Calculated properties

Compound, Space group, Case, Functional, Remark, Result, expt.
Fe₂PSiY, "I4mm, No. 107", "nickel substitutional on iron (Ni_{Fe}), 1 out of 10", DFT-r2SCAN, -, lattice constant a 3.857 Å; lattice constant c 9.496 Å; mean distance from the doped site to its 4 nearest neighbours 2.279 Å; change in volume per atom -0.050 %, -
NbPt2, Immm, "Ni substituting for Pt, 1 in 18", DFT-r2SCAN, -, lattice constant a 2.801 Å; lattice constant b 3.958 Å; lattice constant c 8.488 Å; mean distance from the doped site to its 12 nearest neighbours 2.778 Å; change in volume per atom -0.870 %, -
rhombohedral CuO₂Sc, -, "(112̄0)-oriented surface, 9.6-Å-thick slab", r²SCAN+D3(BJ)-ATM, -, surface energy 1.3 J/m2, -
Pt₃S₃Se₂Te, "P3m1, No. 156", "antimony substitutional on sulfur (Sb_{S}) (site 1 of 3), 1 out of 12", GFN1-xTB (tight binding), -, density of states within about 0.4 eV of the Fermi level 0.304 states/eV per atom, -
TiRh5Ga4, P4/mmm, -, PET-OMAD-S (machine-learned potential), -, formation energy -0.7 eV/atom, -
LaRh₄Ge₂ (lanthanum rhodium germanide), "P4₂/mnm, No. 136", -, PET-OMAD-S (machine-learned potential), -, volume 16 Å³/atom, -
Pb, "I4₁/amd, No. 141", -, DFT-r2SCAN, -, lattice constant a 6.238 Å; lattice constant c 3.307 Å; density 10.69 g/cm³; mean distance to the nearest neighbour 3.227 Å; mean distance from Pb to its 6 nearest neighbours 3.254 Å, Pb (Fm-3m): density = 11.35 g/cm³ (rolled)
As₃Be₂PPbSn, "P1, No. 1", -, r²SCAN+rVV10, -, calculated band gap 0.2 eV, -
GaAl4As2Sb3, Cm, "(010) surface, 4.2 Å film", DFT-PBEsol, -, ionization energy 5.3 eV, -
HfAuCuZn intermetallic, "F4̄3m, No. 216", "(110)-oriented surface, 6.7-Å-thick slab", DFT (LDA), -, density of states within about 0.2 eV of the Fermi level 0.665 states/eV per atom, -
Sc2CrF8, C2/m, "(110) surface, 10.2 Å film", DFT-HSE06, -, surface energy 0.6 J/m2, -
Al₃N₂P, "Cm, No. 8", "germanium substitutional on aluminum (Ge_{Al}) (site 5 of 6), 1 out of 36", MACE-MPA-0 (machine-learned potential), -, substitution energy 2.1 eV, -
Li₂Sb (lithium antimonide), "P31c, No. 159", "copper substitutional on lithium (Cu_{Li}) (13-fold site), 1 out of 36", DFT-r2SCAN, doubtful, substitution energy 1.6 eV, -
TiMo₃Se₈ (titanium molybdenum selenide), "Pmm2, No. 25", "phosphorus substitutional on selenium (P_{Se}) (site 3 of 4), 1 out of 16", rMS-RPBEl, -, density of states within about 0.4 eV of the Fermi level 0.445 states/eV per atom, -
Li₂Tl intermetallic, "Cmcm, No. 63", "cadmium substitutional on thallium (Cd_{Tl}), 1 out of 12", DFT (LDA), -, density of states within about 0.4 eV of the Fermi level 0.300 states/eV per atom, -
YGe (yttrium germanide), "Pnma, No. 62", "(100)-oriented surface, 3.9-Å-thick slab", DFT-HSE06, doubtful: it includes the strain energy of another functional's geometry, surface energy 1.7 J/m2, -